{"formula": "Ge2AsP", "case": "Si substituting for As (site 3 of 3) in a sheet, 11.1% Si", "xc": "r²SCAN", "remark": "doubtful", "ionization potential (IP) [eV]": 5.70}
{"formula": "KHgAs(11-20) slab", "sg": "No. 194", "case": "6.8 Å thin film", "xc": "r²SCAN", "ionization potential (IP) [eV]": 4.03}
{"formula": "Al6As5P(010) slab", "sg": "No. 8", "case": "12.1 Å thin film", "xc": "PBE+D3(BJ)", "ionization potential (IP) [eV]": 5.26}
{"formula": "In2SeS", "sg": "Pmn21", "case": "(100) surface, 6.1 Å film", "xc": "HSE06@PBE", "ionization potential (IP) [eV]": 5.90}
{"formula": "HfTiO4(100) slab", "sg": "No. 119", "case": "7.8 Å thin film", "xc": "HSE", "ionization potential (IP) [eV]": 7.92}
{"formula": "SnO2(100) slab", "sg": "No. 137", "case": "7.2 Å thin film", "xc": "HSE", "ionization potential (IP) [eV]": 7.73, "observed": "SnO2 (P42/mnm): ionisation energy 8.6 eV"}
{"formula": "In2BSb3(100) slab", "sg": "No. 44", "case": "4.2 Å thin film", "xc": "r²SCAN", "ionization potential (IP) [eV]": 4.91}
{"formula": "ZrO2", "sg": "P42/nmc", "case": "(100) surface, 9.0 Å film", "xc": "HSE06@PBE", "ionization potential (IP) [eV]": 6.26}
{"formula": "Al2TeSe", "case": "atomically thin sheet", "xc": "GGA-PBE", "remark": "doubtful", "ionization potential (IP) [eV]": 5.33}
{"formula": "HfPtGe2(100) slab", "sg": "No. 31", "case": "3.9 Å thin film", "xc": "rev-vdW-DF2", "ionization potential (IP) [eV]": 4.39}
{"formula": "GaTe", "case": "sheet", "xc": "GGA-PBE", "ionization potential (IP) [eV]": 5.30}
{"formula": "BiSb(010) slab", "sg": "No. 11", "case": "11.2 Å thin film", "xc": "GGA-PBE", "ionization potential (IP) [eV]": 4.46}
{"formula": "CdCl2", "case": "atomically thin sheet", "xc": "GGA-PBEsol", "ionization potential (IP) [eV]": 7.92}
{"formula": "CuPt-ordered InGaSb2(11-20) slab", "case": "8.9 Å thin film", "xc": "DFT-LDA", "ionization potential (IP) [eV]": 4.71}
{"formula": "CaCl2-type CaBr2(001) slab", "case": "10.8 Å thin film", "xc": "optB86b-vdW", "ionization potential (IP) [eV]": 6.55}
{"formula": "InGaSSe", "sg": "No. 160", "case": "atomically thin sheet, 1-layer", "xc": "r2SCAN+D4", "remark": "doubtful", "ionization potential (IP) [eV]": 6.11}
{"formula": "rock-salt LiCl(001) slab", "case": "7.7 Å thin film", "xc": "LAK", "ionization potential (IP) [eV]": 7.49}
{"formula": "KAgBr2(10-10) slab", "sg": "No. 164", "case": "11.0 Å thin film", "xc": "PW91", "ionization potential (IP) [eV]": 5.49}
{"formula": "SnSSe", "sg": "No. 156", "case": "atomically thin sheet, 1-layer", "xc": "PBE0@PBE", "remark": "doubtful", "ionization potential (IP) [eV]": 7.17}
{"formula": "CsRbH2(11-20) slab", "sg": "No. 166", "case": "8.8 Å thin film", "xc": "GGA-PBE", "ionization potential (IP) [eV]": 3.07}
{"formula": "KAgTe(100) slab", "sg": "No. 129", "case": "11.8 Å thin film", "xc": "r2SCAN+D4", "ionization potential (IP) [eV]": 3.69}
{"formula": "Bi2Sb2Se3Te3", "case": "atomically thin sheet", "xc": "GGA-PBE", "remark": "doubtful", "ionization potential (IP) [eV]": 5.66}
{"formula": "Si2P2S(010) slab", "sg": "No. 36", "case": "12.5 Å thin film", "xc": "GGA-PBE", "ionization potential (IP) [eV]": 5.49}
{"formula": "In2Ga3P5(010) slab", "sg": "No. 8", "case": "4.0 Å thin film", "xc": "HSE06@PBE", "ionization potential (IP) [eV]": 5.95}
{"formula": "Ga3Se2S", "case": "atomically thin sheet", "xc": "HSE06@PBE", "ionization potential (IP) [eV]": 6.42}
{"formula": "BiTaO4(110) slab", "sg": "No. 141", "case": "7.9 Å thin film", "xc": "GGA-PBE", "ionization potential (IP) [eV]": 7.33}
{"formula": "In3NAs2(100) slab", "sg": "No. 44", "case": "4.0 Å thin film", "xc": "GGA-PBE", "ionization potential (IP) [eV]": 5.22}
{"formula": "AlNbN2Br2", "sg": "No. 6", "case": "atomically thin sheet, 1-layer", "xc": "RPBE", "remark": "doubtful", "ionization potential (IP) [eV]": 5.57}
{"formula": "GaAlAsSb", "sg": "P3m1", "case": "(11-20) surface, 6.2 Å film", "xc": "GGA-PBE", "ionization potential (IP) [eV]": 5.03}
{"formula": "CdHg4S5(100) slab", "sg": "No. 44", "case": "8.3 Å thin film", "xc": "r²SCAN", "ionization potential (IP) [eV]": 5.88}
{"formula": "Cs2WCl6", "case": "thin (110)-oriented layer, thickness ≈ 7 Å, I substituted for the outermost Cl", "xc": "HSE", "ionization potential (IP) [eV]": 4.81}
{"formula": "B1 NaH(001) slab", "case": "12.0 Å thin film", "xc": "GGA-PBE", "ionization potential (IP) [eV]": 4.18}